1. HfZrO4 [P-1], neutral Hf vacancy, Hf-rich: DFT (r2SCAN) change of net moment 0.0 μB
2. FRbSe2Th [No. 11], diffusion of interstitial F, ion charge: -1, path: the easiest: HSE06 on a learned potential's paths migration barrier 0.50 eV
3. CaZn3.7Ni1.3 [No. 191], randomly mixed alloy: DFT (r2SCAN) mean nearest neighbour distances (Zn–Zn) 2.61 Å, mean nearest neighbour distances (Zn–Ni) 2.51 Å, mean nearest neighbour distances (Ni–Ni) 2.52 Å
4. KP3Si2 [No. 15], P-site vacancy (V(P)), site 8f at 0.15 0.32 0.82, in the growth that favours it most: r2SCAN with HSE06 band edges formation energy with Fermi level in mid gap 1.94 eV
5. SrLaRh [R-3m]: r2SCAN+rVV10 nearest neighbours (La–Rh) 2.75 Å, nearest neighbours (Sr–Rh) 3.06 Å
6. Fr3LuO8P2 [No. 164], self-localized hole: DFT (r2SCAN) trapping energy 0.91 eV, level above valence band 2.26 eV, distortion energy 1.35 eV
7. Zn2In2S5 [P63mc]: r2SCAN+rVV10 exfoliation energy 53.1 meV/Å², exfoliation energy 76 meV/atom, exfoliation energy from a better stacking 55.5 meV/Å², layer states at Fermi level 0.14 per eV per atom, layer band overlap 0.27 eV
8. WRu7 [P-6m2], dilute Pd solute: DFT (r2SCAN) (remark: it replaces Ru) heat of solution at saturation 0.38 eV, change of volume 0.9 Å³ per solute atom
9. Cu2MgSSe3Si [No. 8], Se on the S site (Se(S)), in the growth that favours it most: r2SCAN with HSE06 band edges formation energy with Fermi level at valence band top (charge 0) -0.04 eV, formation energy with Fermi level at valence band top (charge -2) 5.27 eV
10. OSc4 [No. 64], neutral O-site vacancy (V(O)), O-rich: DFT (r2SCAN) formation energy 6.4 eV
11. beta-Ba2O4Ti, H interstitial (H(i)), in the growth that favours it most: r2SCAN with HSE06 band edges formation energy with Fermi level in mid gap 0.70 eV
12. Ca2CuP3Zn2 [No. 194]: DFT (r2SCAN) nearest neighbours (Cu–P) 2.32 Å, nearest neighbours (Zn–P) 2.42 Å, nearest neighbours (Ca–P) 2.93 Å
13. CuF4Sr (1 1 2) [No. 140], F termination above 2 F, F and Sr2Cu2, from the bulk band edges: hybrid DFT (HSE06) electron affinity 3.3 eV
14. Al2BeN4Si [No. 121], Be-site vacancy (V(Be)): DD-RSH-CAM transition level above valence band (-1/-2) 2.90 eV, transition level below conduction band (-1/-2) 2.77 eV
15. Y3InC [Pm-3m], (100) surface, ending in YIn over Y2C: DFT (r2SCAN) work function 3.1 eV
16. α-AlLiO6Si2, H interstitial (H(i)), in the growth that favours it most: r2SCAN with HSE06 band edges formation energy with Fermi level at valence band top (charge +1) -2.14 eV, formation energy with Fermi level at valence band top (charge -1) 7.63 eV